formula & symmetry & method & result \\
\hline
trigonal Mg5BaSb4 & P-3m1 & r²SCAN+rVV10 shifted to the HSE06 gap & refractive index at 589 nm (across c) 3.89; refractive index at 589 nm (along c) 4.23 \\
monoclinic SrSb2O4 & C2/m & r²SCAN+rVV10 shifted to the HSE06 gap & refractive index at 589 nm (at 6° from a) 2.01; refractive index at 589 nm (nearly perpendicular to the ab plane) 2.05; refractive index at 589 nm (along b) 2.16 \\
hexagonal GaMnLa3S7 & P63 & r²SCAN shifted to the HSE06 gap & refractive index at 589 nm (across c) 2.61; refractive index at 589 nm (along c) 2.62 \\
triclinic Ni2ZnO4 & P1 & r²SCAN+U shifted to the HSE06 gap & refractive index at 589 nm (at 36° from c) 3.14; refractive index at 589 nm (at 44° from a) 3.29; refractive index at 589 nm (at 34° from b) 3.47 \\